Calculations on rhombohedral Se3Y2 in R-3m, no. 166 with r2SCAN+rVV10 yield a volume per atom of 28.4 Å³/atom.